First-principles data

When La3Ni2 (C2/m) is calculated with r2SCAN, the maximum ρλ over the transport axes is 31.6 ×10⁻¹⁶ Ω m² and the current spin polarisation P is -4 %.
We ran r²SCAN+U+rVV10 on C4H8N2NiO6 (P2_1/c, #14) and found that its mean Bader effective charge QB of N is -1.36 e, its mean Bader effective charge QB of H is 0.30 e, its mean Bader effective charge QB of Ni is 1.41 e, its mean Bader effective charge QB of C is 1.62 e and its mean Bader effective charge QB of O is -1.26 e.
We ran r2SCAN on Y5Cu (P4/mmm) and found that its ΔEf is -0.02 eV/atom.
We ran r²SCAN shifted to the HSE06 gap on ReO3-type WO3 and found that its direct optical absorption coefficient α at λ = 589 nm is 0.00 per μm and its photovoltaic efficiency limit of a 0.5 μm film from direct optical transitions is 3.8 %.
When Na3Sr2NpS6 (C2/m) is calculated with r²SCAN+rVV10 shifted to the HSE06 gap, the n (λ = 589 nm, E at 32° to c) is 2.38, the real part of the refractive index for E ∥ b at 589 nm is 2.42 and the index of refraction at 589 nm along a principal axis tilted 12° from a is 2.55.
We ran r²SCAN+U+rVV10 on Tl2WOF5 (I4mm, #107) and found that its effective mass of electrons is 0.74 m_e.
When BiVO4 (C2, #5) is calculated with r2SCAN, the hole mass 5° off the a-axis is 1.3 m_e, the effective hole mass parallel to b is 3.0 m_e and the valence-band hole effective mass at an angle of 5° to the reciprocal axis c* is 16 m_e.
When ZnMn(SeO4)2 (I-4m2) is calculated with r²SCAN+U, the maximum integrated spin magnetization within an atomic sphere is 4.33 μB.